{"formula": "H-terminated Si(100)-(2×1) (one H per dimer atom)", "case": "Cl atom (in ClMoO2; bonded to Mo) of the adsorbed product of the step Si-H* + MoO2Cl2 → Si-MoO2Cl* + HCl, coverage = 0.85/nm2", "xc": "r2SCAN ΔSCF on r2SCAN+rVV10 geometries", "remark": "its lab check passed, but had no case like this; the product may have lower forms; less sure, as electrons probably drifted into a level that the hole pulls down", "core-level Cl 2p3/2 binding energy (from the vacuum level of the adsorbate-free surface, calibrated to one measured line) [eV]": 203.99}
{"formula": "α-cristobalite SiO2(101) with 4.9 single silanols per nm²", "case": "Cl atom (bonded to Al; accepting an H bond from O) of intact adsorbed AlCl, coverage 0.61 per nm²", "xc": "HSE06 ΔSCF on r2SCAN+rVV10 geometries", "remark": "its lab check passed, but had no case like this; at best metastable, as a reacted form is lower", "core-level Cl 2p3/2 binding energy (from the vacuum level of the adsorbate-free surface, calibrated to one measured line) [eV]": 204.06}
{"formula": "O-precovered Ru(0001) (0.25 ML, hcp sites, 2×2)", "case": "Cl atom (in BCl2; bonded to B) of reacted BCl3 (split into BCl2 (on O and Ru) and Cl (on Ru)), coverage = 0.99/nm2", "xc": "r2SCAN ΔSCF on r2SCAN+rVV10 geometries", "remark": "its lab check passed, but had no case like this; other products may be lower", "core-level Cl 2p3/2 binding energy (from the Fermi level, calibrated to one measured line) [eV]": 199.62}
{"formula": "clean Ir(111) surface", "case": "Cl atom (bonded to 3 Ir of the surface) of reacted WOCl4 (split into Cl3OW (on Ir) and Cl (on Ir)), coverage = 0.98/nm2", "xc": "RPBE ΔSCF on r2SCAN+rVV10 geometries", "remark": "its lab check passed, but had no case like this; other products may be lower", "core-level Cl 2p3/2 binding energy (from the Fermi level, calibrated to one measured line) [eV]": 198.80}
{"formula": "Al2O3 (amorphous, 7.2 surface OH per nm²)", "case": "Cl atom (no bond to the surface; accepting 4 H bonds from O) of reacted SiMe2Cl2 (split into C2H6ClSi (on O) and Cl (with no bond to the surface)), coverage = 0.90/nm2", "xc": "PBEsol ΔSCF on r2SCAN+rVV10 geometries", "remark": "its lab check passed, but had no case like this; one small patch, and a learned potential made the glass; the surface is metastable, as it has a lower form; other products may be lower", "core-level Cl 2p3/2 binding energy (from the vacuum level of the adsorbate-free surface, calibrated to one measured line) [eV]": 203.10}
{"formula": "Mo(110), with half a layer of O in threefold hollows (2×1)", "case": "Cl atom (bonded to Mo; Cl-Mo 2.23 Å; one of 2 alike) of intact adsorbed MoCl5, coverage 0.89 per nm²", "xc": "r2SCAN ΔSCF on r2SCAN+rVV10 geometries", "remark": "its lab check passed, but had no case like this; partly dissociated, with a bond stretched by over 18%; at best metastable, as a reacted form is lower", "core-level Cl 2p3/2 binding energy (from the Fermi level, calibrated to one measured line) [eV]": 198.15}